## monoclinic ZrO2 (P21/c), Ga on Zr's site next to N on O's site, charge +4, at a 3-fold site of O, C1 symmetry
RPBE at r2SCAN's lattice results
remark: the structure may be metastable in r2SCAN
mean N–O distance (defect N to 2 O neighbours): 1.255 Å